Simulation summary

According to DFT-PBEsol, YIr₂GaSi [P4/nmm] has a ΔH_f of -0.96 eV per atom.
At the DFT (r2SCAN) level, the (0001) surface plane of MgNiO₃ [R3̄] (4.5 Å thick layer) shows a theoretical E_g (direct) of 1.883 eV.
According to HISS, an As-on-Au substitution in CrMn₂AuN [P2] (1 of 6 replaced) has a net magnetic moment of the simulation cell (spin only) of 0.465 Bohr magnetons and a maximum spin magnetic moment on a single atom of 3.730 Bohr magnetons.
According to BEEF-vdW, a neutral Te vacancy (site 2 of 3) in W₂V₂S₅Te₃ [P3m1] (periodic cell with 36 atoms) has a density of electronic states g(E) within roughly 0.4 eV on either side of the Fermi level of 0.380 states/eV per atom, a DOS spin polarization near E_F of -20.40 %, a net magnetic moment of the simulation cell (spin only) of 5.293 Bohr magnetons and a maximum spin magnetic moment on a single atom of 0.974 Bohr magnetons.
At the PET-MAD-S 1.6 (machine-learned potential) level, a neutral Te vacancy (site 2 of 4) in Ge₄Sb₂Te₇ [R3̄m] (vs. pure elements, 52 atoms/cell) (remark: doubtful: it includes the strain energy of another functional's geometry) shows a defect formation energy of 1.41 eV.
According to r²SCAN+D3(BJ), neutral interstitial H in HfTaSnSe₆ [Cm] (vs. pure elements, 27 atoms/cell) (remark: doubtful: it includes the strain energy of another functional's geometry) has a defect formation energy of 0.46 eV.
According to DFT-PBEsol, the (010) surface plane of LaCrOSe₂ [C2/m] (5.8 Å thick layer) has a surface energy of 1.06 J m⁻².
At the DFT (LDA) level, CuZr₂Sb₃ [P4̄m2] shows a density of electronic states g(E) within roughly 0.4 eV on either side of the Fermi level of 0.555 states/eV per atom.
At the r²SCAN+D3(BJ)+SOC level, Ir₂PdGa₃ [P4/mmm] shows a density of electronic states g(E) within roughly 0.2 eV on either side of the Fermi level of 0.219 states/eV per atom.
According to DFT (r2SCAN), BeHgS2 [Pmn21] has an average electron effective mass of 0.24 m_0.
At the PET-OMat-S (machine-learned potential) level, Ta₃Se₄ [P6₃/m] shows a bulk elastic modulus of 75 GPa.
At the HISS level, the (101) surface plane of Hf₂Au₂In [P4₂/mnm] (10.2 Å thick layer) shows a density of electronic states g(E) within roughly 0.2 eV on either side of the Fermi level of 0.410 states/eV per atom.
At the DFT (r2SCAN) level, Cd₂Pb₄Sn₆Te₁₀SeS [P1] (remark: doubtful: it includes the strain energy of another functional's geometry) shows a ΔH_f of -0.36 eV per atom.
According to r²SCAN+rVV10, Ta₃W₃B₄ [C2] has a density of electronic states g(E) within roughly 0.4 eV on either side of the Fermi level of 0.302 states/eV per atom.
At the rev-vdW-DF2 level, the (010) surface of Sr2Cu2HfSe5 [C2/m] (8.0 Å film) shows a theoretical bandgap of 1.30 eV.
According to hybrid DFT (HSE06), In₂GaPAs₂ [Pm] (remark: doubtful: it includes the strain energy of another functional's geometry) has an enthalpy of mixing ΔH_mix from the Pm end members In₃PAs₂ and Ga₃PAs₂ of 19.39 meV per atom.
According to r²SCAN+SOC, Ti2PdSi2 [C2/m] has a density of electronic states g(E) within roughly 0.4 eV on either side of the Fermi level of 0.575 states/eV per atom.
At the SevenNet-l3i5 (machine-learned potential) level, CdZn5Se4TeS [P3] shows a ΔH_f of -0.66 eV per atom.
At the DFT-PBEsol level, the (101̄0) surface plane of Fe₂Mo [P6₃/mmc] (4.0 Å thick layer) shows an average nearest-neighbour interatomic distance of 2.339 Å, a film thickness measured between the outermost atomic centers of 2.739 Å and a minimum distance between any two atoms of 2.301 Å.
At the DFT (r2SCAN) level, an In-on-Cd substitution in ordered Mg₀.₇₅Cd₀.₂₅O [Cmmm] (1 of 4 replaced) shows an energy of substitution of 1.14 eV.
At the PBEsol+U level, a Sb-on-Mo substitution in tetragonal SrMoO₄ (1 of 4 replaced) shows a net magnetic moment of the simulation cell (spin only) of 1 Bohr magnetons and a maximum spin magnetic moment on a single atom of 0.170 Bohr magnetons.
According to DFT (r2SCAN), a Fe-on-Pt substitution (next to 8 Co, 2 Nb and 2 Ti) in Ti₂NbCo₆Pt₃ [Pm] (1 of 6 replaced) has a density of electronic states g(E) within roughly 0.4 eV on either side of the Fermi level of 0.558 states/eV per atom, a DOS spin polarization near E_F of -80.27 %, a net magnetic moment of the simulation cell (spin only) of 11.04 Bohr magnetons and a maximum spin magnetic moment on a single atom of 2.373 Bohr magnetons.
According to r²SCAN+D4, a neutral Ar interstitial in Ag2HgBr4 [I-42m] (35-atom cell, from the pure elements) (remark: doubtful: it includes the strain energy of another functional's geometry) has a defect formation energy of 0.53 eV.
According to DFT-PBEsol, the (100) surface plane of Ca₂Pd₆Sb [C2/m] (19.0 Å thick layer) has a density of electronic states g(E) within roughly 0.2 eV on either side of the Fermi level of 0.448 states/eV per atom.